Simulation summary

compound & space group & functional & remark & result \\
\hline
Na3LaMn3O3(AsO4)3 & P6_3/m, #176 & r²SCAN+U & the magnetic order is undecided & magnetization M 0.48 μB/atom \\
Bi2MoO5Br2 & Amm2 & HSE06 & - & computed smallest direct band-gap energy E_g,dir 2.84 eV \\